Computed values

DFT-PBEsol gives MoMnFeGa (F-43m) (remark: without LO-TO splitting) a maximum zone-center phonon frequency (no LO-TO splitting) of 294 cm-1.
DFT-PBEsol gives Y4CuIn (P2_1/m) (remark: without LO-TO splitting) a maximum zone-center phonon frequency (no LO-TO splitting) of 190 cm-1.